Relaxed structures from a DFT study of Zr substituting for Ni at the Σ5 (310)[001] symmetric tilt grain boundary in CsCl-type NiAl; one Zr atom per 0.52 nm² of boundary, pulled along its normal at 0 K with the lateral lattice held, 112-site bicrystal 5.7 Å across at its narrowest with boundaries 13 Å apart

They can include metastable forms, forms that only their symmetry keeps from distorting, and reference structures, such as a clean host or a free molecule. Many lattices were held, and may come from another functional. Learned potentials proposed many of the starting structures, and made any amorphous part.

A periodic cell (56 Al, 54 Ni and 2 Zr atoms), relaxed in r2SCAN with the lattice held, which leaves a compressive stress of 4.9 GPa along z:
112
Lattice="5.7241 0 0 2.862 9.0506 0 0 0 26.1282" pbc="T T T"
Zr 5.718 0.545 0.001
Ni 2.859 0.977 0.001
Al 4.264 5.49 0.001
Al 7.178 5.488 0
Ni 2.859 7.243 1.243
Ni 5.723 7.293 1.184
Al 1.446 2.708 1.28
Al 4.273 2.708 1.28
Ni 5.722 4.614 1.947
Ni 2.859 4.581 2.003
Al 1.52 0.012 2.159
Al 4.198 0.012 2.16
Al 4.307 6.338 2.926
Al 7.137 6.338 2.926
Ni 5.722 1.787 2.977
Ni 2.86 1.894 3.073
Al 1.411 3.672 3.834
Al 4.309 3.672 3.834
Ni 2.86 8.117 3.857
Ni 5.722 8.105 3.895
Ni 2.86 5.449 4.735
Ni 5.722 5.444 4.747
Al 1.428 0.905 4.769
Al 4.293 0.905 4.769
Ni 5.723 2.729 5.601
Ni 2.861 2.744 5.652
Al 4.289 7.233 5.655
Al 7.156 7.233 5.655
Ni 5.723 0.004 6.533
Al 4.298 4.524 6.532
Al 7.148 4.524 6.533
Ni 5.723 9.044 6.532
Al 1.432 1.815 7.41
Al 4.29 1.815 7.41
Ni 2.861 6.304 7.414
Ni 5.723 6.319 7.464
Ni 2.862 3.599 8.33
Ni 5.723 3.604 8.318
Al 4.294 8.143 8.296
Al 7.153 8.143 8.296
Ni 2.862 0.931 9.209
Ni 5.724 0.943 9.171
Al 4.311 5.376 9.231
Al 7.137 5.376 9.231
Ni 2.862 7.155 9.991
Al 1.415 2.71 10.139
Al 4.309 2.711 10.139
Ni 5.724 7.262 10.088
Al 4.201 9.037 10.906
Al 7.247 9.036 10.905
Ni 5.723 4.435 11.118
Ni 2.862 4.468 11.062
Ni 2.862 1.806 11.822
Al 4.276 6.341 11.785
Al 7.173 6.341 11.785
Ni 5.723 1.755 11.881
Al 1.456 3.56 13.064
Al 4.266 3.561 13.064
Ni 2.861 8.072 13.064
Zr 5.725 8.505 13.064
Ni 5.722 1.756 14.247
Ni 2.861 1.806 14.306
Al 4.275 6.342 14.343
Al 7.172 6.341 14.343
Ni 5.722 4.436 15.01
Ni 2.861 4.469 15.066
Al 4.2 9.038 15.222
Al 7.246 9.037 15.223
Al 1.413 2.711 15.989
Al 4.307 2.712 15.989
Ni 5.722 7.263 16.04
Ni 2.86 7.156 16.137
Ni 2.86 0.933 16.92
Al 4.309 5.377 16.898
Al 7.135 5.377 16.897
Ni 5.722 0.944 16.958
Ni 2.86 3.601 17.798
Ni 5.721 3.605 17.81
Al 4.292 8.145 17.833
Al 7.151 8.145 17.833
Al 1.43 1.816 18.718
Al 4.288 1.816 18.718
Ni 2.858 6.306 18.715
Ni 5.721 6.32 18.665
Ni 5.721 0.006 19.596
Al 4.296 4.526 19.596
Al 7.146 4.525 19.596
Ni 5.72 9.045 19.596
Ni 2.859 2.745 20.477
Ni 5.721 2.731 20.527
Al 4.287 7.235 20.474
Al 7.154 7.235 20.474
Al 1.426 0.906 21.359
Al 4.291 0.906 21.359
Ni 5.72 5.446 21.382
Ni 2.858 5.45 21.394
Ni 5.72 8.107 22.235
Al 1.409 3.674 22.294
Al 4.307 3.674 22.295
Ni 2.858 8.118 22.273
Ni 2.858 1.895 23.055
Ni 5.72 1.787 23.152
Al 4.305 6.339 23.203
Al 7.135 6.339 23.203
Al 1.518 0.013 23.97
Al 4.197 0.013 23.969
Ni 2.858 4.581 24.126
Ni 5.72 4.614 24.182
Al 1.444 2.708 24.849
Al 4.271 2.708 24.849
Ni 2.857 7.244 24.886
Ni 5.721 7.294 24.945

A periodic cell (56 Al, 54 Ni and 2 Zr atoms), relaxed in r2SCAN with the lattice held, which leaves a tensile stress of 2.3 GPa along z:
112
Lattice="5.7241 0 0 2.862 9.0506 0 0 0 26.9121" pbc="T T T"
Zr 5.721 0.453 -0.001
Ni 2.861 0.925 0.002
Al 4.269 5.436 -0.001
Al 7.176 5.436 -0.001
Ni 5.723 7.234 1.219
Al 1.451 2.64 1.315
Al 4.268 2.641 1.315
Ni 2.86 7.174 1.283
Ni 5.722 4.559 1.999
Ni 2.859 4.526 2.059
Al 4.37 9.008 2.241
Al 7.073 9.008 2.241
Al 4.307 6.294 3.022
Al 7.137 6.294 3.022
Ni 5.722 1.752 3.063
Ni 2.86 1.844 3.173
Al 1.413 3.636 3.941
Al 4.307 3.636 3.941
Ni 2.86 8.068 3.99
Ni 5.721 8.07 4.02
Al 1.423 0.878 4.913
Al 4.297 0.878 4.912
Ni 2.86 5.419 4.878
Ni 5.723 5.411 4.881
Ni 2.861 2.732 5.801
Ni 5.722 2.722 5.752
Al 4.292 7.214 5.836
Al 7.153 7.214 5.836
Ni 5.723 0.003 6.736
Al 4.3 4.522 6.727
Al 7.146 4.521 6.727
Ni 5.723 9.04 6.72
Al 1.43 1.829 7.619
Al 4.293 1.829 7.619
Ni 2.861 6.311 7.654
Ni 5.723 6.321 7.704
Al 4.299 8.165 8.543
Al 7.149 8.165 8.543
Ni 2.862 3.624 8.577
Ni 5.724 3.632 8.574
Ni 5.725 0.973 9.435
Ni 2.863 0.974 9.465
Al 4.309 5.406 9.514
Al 7.139 5.406 9.514
Ni 2.863 7.198 10.282
Al 1.415 2.749 10.433
Al 4.31 2.749 10.433
Ni 5.724 7.29 10.393
Al 1.353 0.035 11.214
Al 4.373 0.034 11.213
Ni 2.863 4.516 11.397
Ni 5.724 4.484 11.455
Al 4.271 6.402 12.139
Al 7.179 6.401 12.139
Ni 5.724 1.808 12.235
Ni 2.863 1.868 12.171
Al 1.454 3.605 13.455
Al 4.271 3.605 13.455
Ni 2.862 8.115 13.455
Zr 5.726 8.589 13.455
Ni 5.725 1.807 14.676
Ni 2.864 1.867 14.739
Al 4.272 6.401 14.771
Al 7.18 6.401 14.771
Ni 2.864 4.515 15.514
Ni 5.725 4.483 15.455
Al 1.354 0.034 15.697
Al 4.374 0.034 15.697
Al 1.416 2.748 16.477
Al 4.311 2.748 16.478
Ni 5.726 7.289 16.518
Ni 2.864 7.197 16.63
Ni 2.864 0.974 17.446
Al 4.31 5.405 17.397
Al 7.141 5.405 17.396
Ni 5.726 0.971 17.475
Ni 2.863 3.622 18.334
Ni 5.725 3.631 18.337
Al 4.3 8.164 18.368
Al 7.15 8.163 18.368
Ni 5.725 6.319 19.207
Al 1.431 1.828 19.292
Al 4.295 1.827 19.292
Ni 2.862 6.309 19.257
Ni 0.001 0.001 20.175
Al 4.301 4.52 20.183
Al 7.148 4.52 20.183
Ni 5.724 9.039 20.191
Ni 2.863 2.731 21.11
Al 4.294 7.213 21.074
Al 7.154 7.213 21.075
Ni 5.724 2.721 21.159
Al 1.424 0.877 21.998
Al 4.299 0.877 21.998
Ni 2.862 5.418 22.033
Ni 5.724 5.41 22.03
Ni 2.861 8.067 22.92
Ni 5.723 8.069 22.891
Al 1.415 3.635 22.97
Al 4.308 3.635 22.97
Ni 2.861 1.843 23.736
Ni 5.723 1.751 23.848
Al 4.308 6.293 23.889
Al 7.138 6.293 23.889
Al 4.371 9.007 24.67
Al 7.074 9.007 24.669
Ni 2.861 4.525 24.853
Ni 5.724 4.558 24.911
Al 1.453 2.639 25.595
Al 4.268 2.64 25.595
Ni 2.861 7.174 25.627
Ni 5.724 7.233 25.691

A periodic cell (56 Al, 54 Ni and 2 Zr atoms), relaxed in r2SCAN with the lattice held, which leaves a tensile stress of 7.8 GPa along z:
112
Lattice="5.7241 0 0 2.862 9.0506 0 0 0 27.6959" pbc="T T T"
Zr 5.723 0.354 -0.002
Ni 2.863 0.876 0.001
Al 4.274 5.383 -0.002
Al 7.174 5.383 -0.002
Ni 2.861 7.098 1.32
Ni 5.725 7.162 1.256
Al 1.458 2.568 1.355
Al 4.264 2.568 1.355
Ni 2.861 4.467 2.11
Ni 5.723 4.505 2.053
Al 4.359 8.944 2.326
Al 7.088 8.944 2.326
Al 4.307 6.253 3.119
Al 7.14 6.253 3.119
Ni 5.723 1.713 3.154
Ni 2.862 1.791 3.276
Al 1.417 3.601 4.044
Al 4.306 3.601 4.044
Ni 2.862 8.024 4.142
Ni 5.723 8.038 4.161
Ni 2.862 5.391 5.022
Ni 5.724 5.383 5.017
Al 1.42 0.853 5.056
Al 4.303 0.853 5.056
Ni 2.862 2.724 5.941
Ni 5.723 2.719 5.902
Al 4.293 7.197 6.021
Al 7.154 7.197 6.02
Ni 5.723 0.004 6.938
Al 4.3 4.521 6.921
Al 7.147 4.521 6.921
Ni 5.723 9.037 6.903
Al 1.429 1.845 7.821
Al 4.293 1.845 7.821
Ni 2.86 6.317 7.901
Ni 5.723 6.323 7.94
Ni 2.86 3.651 8.82
Ni 5.722 3.66 8.825
Al 4.302 8.189 8.786
Al 7.144 8.19 8.786
Ni 2.86 1.018 9.7
Ni 5.723 1.004 9.681
Al 4.305 5.441 9.798
Al 7.14 5.441 9.799
Ni 2.86 7.251 10.565
Al 1.415 2.789 10.724
Al 4.306 2.79 10.724
Ni 5.723 7.329 10.689
Al 1.363 0.099 11.517
Al 4.358 0.099 11.516
Ni 2.861 4.576 11.733
Ni 5.723 4.538 11.79
Ni 2.861 1.945 12.524
Al 4.264 6.476 12.489
Al 7.183 6.475 12.489
Ni 5.721 1.881 12.588
Al 1.449 3.661 13.846
Al 4.273 3.66 13.846
Ni 2.861 8.167 13.848
Zr 5.724 8.69 13.846
Ni 5.722 1.881 15.105
Ni 2.862 1.945 15.169
Al 4.265 6.475 15.203
Al 7.184 6.475 15.203
Ni 5.725 4.539 15.902
Ni 2.862 4.576 15.959
Al 1.365 0.1 16.175
Al 4.36 0.099 16.176
Al 1.416 2.79 16.968
Al 4.308 2.79 16.969
Ni 5.724 7.33 17.003
Ni 2.862 7.252 17.125
Al 4.306 5.442 17.893
Al 7.141 5.442 17.893
Ni 2.862 1.019 17.992
Ni 5.725 1.005 18.011
Ni 2.861 3.652 18.872
Ni 5.723 3.66 18.867
Al 4.303 8.19 18.906
Al 7.145 8.19 18.906
Ni 2.861 6.318 19.791
Ni 5.724 6.323 19.752
Al 1.43 1.846 19.871
Al 4.294 1.846 19.87
Ni 5.725 0.005 20.753
Al 4.3 4.522 20.771
Al 7.148 4.521 20.771
Ni 5.724 9.037 20.788
Al 4.294 7.197 21.671
Al 7.155 7.197 21.671
Ni 2.863 2.725 21.751
Ni 5.724 2.719 21.79
Al 1.421 0.853 22.635
Al 4.303 0.853 22.635
Ni 2.863 5.391 22.67
Ni 5.725 5.383 22.674
Ni 2.863 8.025 23.549
Ni 5.724 8.038 23.531
Al 1.418 3.601 23.648
Al 4.307 3.602 23.648
Ni 2.863 1.791 24.415
Ni 5.724 1.713 24.538
Al 4.308 6.253 24.573
Al 7.141 6.253 24.573
Al 4.36 8.944 25.366
Al 7.089 8.944 25.365
Ni 2.862 4.467 25.582
Ni 5.724 4.505 25.639
Al 1.459 2.567 26.338
Al 4.265 2.568 26.337
Ni 2.862 7.098 26.372
Ni 5.726 7.162 26.436

A periodic cell (56 Al, 54 Ni and 2 Zr atoms), relaxed in r2SCAN with the lattice held, which leaves a tensile stress of 12.3 GPa along z:
112
Lattice="5.7241 0 0 2.862 9.0506 0 0 0 28.4797" pbc="T T T"
Ni 5.725 7.095 1.303
Al 1.463 2.502 1.398
Al 4.262 2.502 1.398
Ni 2.863 7.025 1.358
Ni 5.724 4.454 2.106
Ni 2.863 4.41 2.172
Al 4.346 8.883 2.416
Al 7.104 8.882 2.415
Ni 5.725 1.672 3.247
Al 4.306 6.214 3.22
Al 7.145 6.213 3.219
Ni 2.864 1.739 3.382
Al 1.42 3.567 4.152
Al 4.307 3.567 4.153
Ni 2.864 7.987 4.304
Ni 5.726 8.008 4.305
Al 1.42 0.832 5.204
Al 4.308 0.832 5.204
Ni 2.864 5.366 5.168
Ni 5.726 5.36 5.163
Ni 2.865 2.717 6.086
Ni 5.726 2.718 6.065
Al 4.295 7.183 6.208
Al 7.157 7.183 6.208
Ni 0.002 0.005 7.14
Al 4.299 4.522 7.116
Al 7.153 4.521 7.116
Ni 5.726 9.037 7.094
Al 1.433 1.859 8.026
Al 4.295 1.859 8.026
Ni 2.863 6.325 8.147
Ni 5.726 6.325 8.169
Al 4.307 8.21 9.03
Al 7.144 8.21 9.03
Ni 2.864 3.677 9.065
Ni 5.726 3.683 9.07
Ni 5.726 1.034 9.929
Ni 2.864 1.056 9.931
Al 4.307 5.476 10.081
Al 7.144 5.475 10.08
Ni 2.863 7.303 10.851
Al 1.421 2.829 11.013
Al 4.307 2.83 11.013
Ni 5.726 7.37 10.986
Al 1.381 0.16 11.817
Al 4.347 0.16 11.819
Ni 2.864 4.633 12.061
Ni 5.728 4.589 12.127
Al 4.264 6.541 12.834
Al 7.188 6.541 12.834
Ni 5.726 1.948 12.93
Ni 2.864 2.019 12.874
Al 1.446 3.704 14.236
Al 4.28 3.702 14.236
Ni 2.861 8.192 14.236
Zr 5.724 8.787 14.236
Ni 5.723 1.949 15.543
Ni 2.861 2.019 15.598
Al 4.261 6.542 15.639
Al 7.186 6.542 15.639
Ni 5.724 4.589 16.345
Ni 2.861 4.633 16.412
Al 1.378 0.161 16.655
Al 4.345 0.161 16.655
Al 1.418 2.83 17.46
Al 4.304 2.831 17.459
Ni 5.723 7.371 17.487
Ni 2.86 7.304 17.621
Al 4.304 5.477 18.392
Al 7.141 5.476 18.392
Ni 5.723 1.036 18.544
Ni 2.86 1.056 18.543
Ni 2.86 3.678 19.408
Ni 5.722 3.683 19.403
Al 4.304 8.211 19.443
Al 7.141 8.211 19.443
Ni 2.859 6.326 20.326
Ni 5.722 6.325 20.305
Al 1.429 1.86 20.447
Al 4.291 1.86 20.447
Ni 5.722 0.006 21.333
Al 4.295 4.522 21.356
Al 7.149 4.522 21.356
Ni 5.722 9.038 21.38
Al 4.291 7.184 22.265
Al 7.153 7.184 22.265
Ni 2.861 2.718 22.386
Ni 5.722 2.718 22.408
Al 1.416 0.833 23.269
Al 4.304 0.833 23.269
Ni 2.86 5.366 23.304
Ni 5.722 5.36 23.309
Ni 2.86 7.988 24.17
Ni 5.722 8.009 24.168
Al 1.416 3.568 24.32
Al 4.303 3.568 24.32
Ni 2.86 1.74 25.091
Ni 5.721 1.673 25.225
Al 4.303 6.214 25.252
Al 7.14 6.214 25.253
Al 4.343 8.883 26.057
Al 7.1 8.883 26.059
Ni 2.859 4.411 26.3
Ni 5.72 4.455 26.367
Al 1.46 2.503 27.073
Al 4.26 2.503 27.074
Ni 2.86 7.025 27.114
Ni 5.721 7.096 27.17
Zr 5.724 0.258 28.476
Ni 2.863 0.852 28.472
Al 4.277 5.34 28.476
Al 7.168 5.342 28.476

A periodic cell (56 Al, 54 Ni and 2 Zr atoms), relaxed in r2SCAN with the lattice held, which leaves a tensile stress of 15.9 GPa along z:
112
Lattice="5.7241 0 0 2.862 9.0506 0 0 0 29.2636" pbc="T T T"
Al 1.468 2.451 1.448
Al 4.265 2.451 1.448
Ni 2.868 6.965 1.408
Ni 5.729 7.035 1.375
Ni 5.728 4.41 2.161
Ni 2.868 4.361 2.254
Al 4.335 8.833 2.504
Al 7.121 8.833 2.503
Ni 5.728 1.637 3.341
Al 4.308 6.178 3.328
Al 7.149 6.177 3.327
Ni 2.866 1.694 3.488
Al 1.422 3.536 4.269
Al 4.31 3.536 4.269
Ni 5.728 7.985 4.441
Ni 2.866 7.961 4.46
Ni 2.866 5.344 5.312
Ni 5.728 5.343 5.315
Al 1.421 0.818 5.351
Al 4.311 0.818 5.351
Ni 2.865 2.71 6.239
Ni 5.727 2.717 6.237
Al 4.296 7.173 6.388
Al 7.159 7.173 6.387
Ni 0.003 0.003 7.331
Al 1.433 4.521 7.308
Al 4.295 4.522 7.308
Ni 5.727 9.039 7.287
Al 1.433 1.869 8.23
Al 4.295 1.869 8.229
Ni 2.863 6.333 8.378
Ni 5.726 6.326 8.381
Ni 2.863 3.699 9.305
Ni 5.725 3.699 9.302
Al 4.308 8.225 9.266
Al 7.143 8.225 9.266
Ni 2.863 1.082 10.157
Ni 5.725 1.057 10.175
Al 4.307 5.507 10.349
Al 7.143 5.507 10.348
Ni 2.863 7.349 11.129
Al 1.421 2.865 11.289
Al 4.305 2.866 11.291
Ni 5.725 7.407 11.274
Al 1.394 0.211 12.114
Al 4.333 0.211 12.116
Ni 2.862 4.683 12.361
Ni 5.726 4.633 12.459
Ni 5.725 2.009 13.246
Ni 2.861 2.081 13.21
Al 4.262 6.593 13.168
Al 7.188 6.593 13.169
Al 1.438 3.72 14.624
Al 4.287 3.717 14.624
Ni 2.861 8.178 14.62
Zr 5.723 8.872 14.625
Ni 5.725 2.012 16.006
Ni 2.861 2.082 16.039
Al 4.261 6.596 16.08
Al 7.188 6.596 16.08
Ni 5.725 4.637 16.794
Ni 2.861 4.686 16.887
Al 1.394 0.214 17.135
Al 4.333 0.214 17.134
Al 1.421 2.869 17.96
Al 4.304 2.87 17.959
Ni 5.726 7.41 17.974
Ni 2.863 7.353 18.121
Al 4.307 5.511 18.901
Al 7.143 5.511 18.901
Ni 2.864 1.086 19.093
Ni 5.725 1.062 19.073
Ni 2.863 3.704 19.945
Ni 5.725 3.704 19.947
Al 4.308 8.229 19.984
Al 7.143 8.229 19.984
Ni 2.864 6.338 20.872
Ni 5.726 6.331 20.869
Al 1.433 1.874 21.02
Al 4.295 1.874 21.02
Ni 0.002 0.008 21.92
Al 1.433 4.526 21.941
Al 4.295 4.526 21.941
Ni 5.727 9.044 21.963
Al 4.296 7.178 22.863
Al 7.158 7.178 22.863
Ni 2.865 2.715 23.011
Ni 5.727 2.721 23.014
Al 1.421 0.823 23.899
Al 4.31 0.823 23.899
Ni 2.865 5.349 23.939
Ni 5.728 5.348 23.936
Ni 2.865 7.966 24.791
Ni 5.727 7.991 24.809
Al 1.421 3.54 24.981
Al 4.309 3.54 24.981
Ni 2.865 1.698 25.762
Ni 5.727 1.64 25.906
Al 4.307 6.182 25.922
Al 7.148 6.182 25.923
Al 4.335 8.837 26.748
Al 7.119 8.837 26.749
Ni 2.866 4.364 26.993
Ni 5.727 4.414 27.092
Al 1.466 2.455 27.801
Al 4.265 2.455 27.801
Ni 2.867 6.966 27.843
Ni 5.728 7.038 27.879
Ni 2.867 0.869 29.25
Zr 5.729 0.175 29.257
Al 4.291 5.328 29.258
Al 7.166 5.33 29.258

A periodic cell (56 Al, 54 Ni and 2 Zr atoms), relaxed in r2SCAN with the lattice held, which leaves a tensile stress of 18.3 GPa along z:
112
Lattice="5.7241 0 0 2.862 9.0506 0 0 0 30.0475" pbc="T T T"
Al 1.468 2.41 1.515
Al 4.261 2.41 1.516
Ni 2.865 6.916 1.492
Ni 5.727 6.969 1.52
Ni 5.727 4.363 2.237
Ni 2.866 4.311 2.391
Al 4.32 8.791 2.605
Al 7.132 8.791 2.604
Ni 5.726 1.607 3.444
Al 4.305 6.142 3.466
Al 7.149 6.142 3.466
Ni 2.864 1.654 3.609
Al 1.416 3.504 4.406
Al 4.312 3.504 4.406
Ni 2.864 7.946 4.626
Ni 5.726 7.967 4.582
Al 1.42 0.807 5.508
Al 4.309 0.807 5.508
Ni 2.864 5.32 5.46
Ni 5.726 5.329 5.492
Ni 2.864 2.699 6.398
Ni 5.726 2.712 6.433
Al 4.295 7.166 6.569
Al 7.157 7.165 6.569
Ni 0.001 -0.001 7.514
Al 1.44 4.52 7.503
Al 4.287 4.52 7.504
Ni 5.726 9.041 7.493
Al 1.432 1.874 8.438
Al 4.293 1.874 8.438
Ni 2.863 6.341 8.607
Ni 5.725 6.328 8.577
Ni 2.862 3.72 9.547
Ni 5.724 3.71 9.515
Al 4.307 8.233 9.498
Al 7.142 8.233 9.499
Ni 2.863 1.094 10.381
Ni 5.725 1.073 10.426
Al 4.311 5.536 10.601
Al 7.139 5.536 10.6
Ni 2.863 7.387 11.398
Al 1.422 2.898 11.541
Al 4.302 2.899 11.542
Ni 5.725 7.435 11.561
Al 1.407 0.251 12.404
Al 4.319 0.25 12.406
Ni 2.861 4.731 12.612
Ni 5.724 4.677 12.773
Ni 2.861 2.129 13.519
Ni 5.723 2.075 13.487
Al 4.259 6.631 13.491
Al 7.188 6.631 13.49
Al 1.419 3.662 15.018
Al 4.302 3.662 15.018
Ni 2.858 8.118 15.016
Zr 5.721 8.945 15.017
Ni 2.86 2.13 16.517
Ni 5.722 2.075 16.547
Al 4.258 6.634 16.543
Al 7.187 6.634 16.543
Ni 5.722 4.679 17.254
Ni 2.86 4.735 17.421
Al 1.405 0.254 17.629
Al 4.318 0.254 17.628
Al 1.42 2.903 18.492
Al 4.301 2.903 18.492
Ni 5.723 7.44 18.472
Ni 2.861 7.391 18.634
Al 4.309 5.541 19.432
Al 7.137 5.541 19.432
Ni 5.723 1.078 19.607
Ni 2.861 1.1 19.65
Ni 2.861 3.726 20.484
Ni 5.723 3.717 20.519
Al 4.306 8.238 20.533
Al 7.141 8.239 20.533
Ni 2.861 6.348 21.425
Ni 5.724 6.334 21.457
Al 1.43 1.88 21.594
Al 4.292 1.88 21.594
Ni 5.724 0.005 22.517
Al 1.438 4.526 22.529
Al 4.285 4.526 22.529
Ni 5.725 9.046 22.539
Al 4.294 7.172 23.463
Al 7.156 7.172 23.464
Ni 2.862 2.705 23.631
Ni 5.724 2.718 23.601
Al 1.419 0.814 24.522
Al 4.308 0.813 24.523
Ni 5.725 5.337 24.54
Ni 2.863 5.327 24.572
Ni 2.863 7.952 25.408
Ni 5.725 7.975 25.451
Al 1.415 3.511 25.625
Al 4.311 3.511 25.625
Ni 2.863 1.66 26.422
Ni 5.725 1.61 26.583
Al 4.304 6.148 26.566
Al 7.147 6.148 26.567
Al 4.32 8.796 27.43
Al 7.13 8.797 27.431
Ni 2.865 4.316 27.636
Ni 5.726 4.371 27.801
Al 1.466 2.416 28.513
Al 4.263 2.416 28.512
Ni 2.865 6.917 28.542
Ni 5.727 6.973 28.515
Zr 5.728 0.101 30.04
Ni 2.866 0.924 30.028
Al 4.305 5.382 30.041
Al 7.148 5.381 30.042

A periodic cell (56 Al, 54 Ni and 2 Zr atoms), relaxed in r2SCAN with the lattice held, which leaves a tensile stress of 13.4 GPa along z:
112
Lattice="5.7241 0 0 2.862 9.0506 0 0 0 31.6152" pbc="T T T"
Al 4.336 7.228 0.138
Al 7.108 7.226 0.136
Al 1.472 2.405 1.976
Al 4.243 2.404 1.976
Ni 2.859 6.945 2.142
Ni 5.721 6.86 2.184
Al 4.3 8.698 3.004
Al 7.141 8.697 3.006
Ni 5.72 4.049 3.253
Ni 2.858 4.051 3.28
Ni 5.719 1.453 3.943
Ni 2.858 1.452 4
Al 4.281 5.944 4.009
Al 7.159 5.944 4.009
Ni 2.859 7.833 4.931
Ni 5.721 7.823 4.937
Al 1.42 3.248 5.074
Al 4.297 3.248 5.074
Al 1.422 0.589 5.927
Al 4.297 0.589 5.927
Ni 2.86 5.092 6.002
Ni 5.722 5.097 6.012
Al 4.286 6.963 6.865
Al 7.157 6.963 6.866
Ni 2.86 2.373 6.977
Ni 5.722 2.385 7.008
Ni 2.86 8.797 7.846
Al 1.433 4.237 7.933
Al 4.287 4.237 7.933
Ni 5.723 8.788 7.857
Ni 2.861 6.138 8.794
Ni 5.722 6.13 8.759
Al 1.43 1.544 8.919
Al 4.291 1.544 8.919
Al 4.302 7.951 9.805
Al 7.143 7.951 9.804
Ni 2.86 3.357 9.898
Ni 5.722 3.355 9.884
Al 4.306 5.262 10.694
Al 7.139 5.262 10.694
Ni 2.861 0.71 10.861
Ni 5.723 0.713 10.899
Ni 2.861 7.076 11.648
Ni 5.723 7.095 11.781
Al 1.437 2.548 11.934
Al 4.286 2.548 11.935
Ni 2.861 4.495 12.494
Ni 5.723 4.491 12.53
Al 4.274 8.855 12.766
Al 7.173 8.856 12.765
Al 4.245 6.164 13.705
Al 7.203 6.166 13.705
Ni 5.724 1.573 13.796
Ni 2.86 1.451 13.93
Zr 5.724 8.123 15.453
Ni 2.867 7.211 15.621
Al 1.387 1.835 15.939
Al 4.339 1.836 15.937
Al 4.25 6.642 17.779
Al 7.205 6.643 17.779
Ni 2.864 2.105 17.942
Ni 5.726 2.192 17.987
Al 1.423 0.35 18.799
Al 4.306 0.351 18.801
Ni 2.865 4.997 19.081
Ni 5.727 4.999 19.054
Ni 5.727 7.596 19.74
Al 1.442 3.104 19.811
Al 4.287 3.104 19.811
Ni 2.865 7.597 19.803
Ni 2.864 1.215 20.729
Ni 5.726 1.224 20.734
Al 4.303 5.801 20.874
Al 7.15 5.801 20.874
Al 4.301 8.461 21.726
Al 7.15 8.461 21.726
Ni 2.863 3.958 21.802
Ni 5.725 3.954 21.812
Al 1.437 2.086 22.663
Al 4.29 2.086 22.663
Ni 2.864 6.677 22.777
Ni 5.725 6.665 22.809
Ni 2.863 0.253 23.646
Ni 5.724 0.262 23.655
Al 4.291 4.814 23.733
Al 7.16 4.814 23.733
Ni 2.862 2.913 24.591
Ni 5.725 2.921 24.556
Al 4.293 7.507 24.718
Al 7.156 7.507 24.718
Al 1.421 1.101 25.603
Al 4.304 1.101 25.602
Ni 2.863 5.697 25.698
Ni 5.725 5.698 25.684
Al 1.417 3.79 26.49
Al 4.308 3.79 26.49
Ni 2.862 8.341 26.658
Ni 5.724 8.339 26.695
Ni 2.862 1.977 27.445
Ni 5.724 1.958 27.578
Al 4.286 6.506 27.738
Al 7.161 6.506 27.739
Ni 2.862 4.557 28.288
Ni 5.724 4.561 28.325
Al 1.449 0.198 28.562
Al 4.274 0.198 28.562
Al 1.478 2.891 29.501
Al 4.244 2.889 29.501
Ni 5.723 7.488 29.604
Ni 2.862 7.611 29.743
Zr 5.724 0.939 31.246
Ni 2.854 1.851 31.426
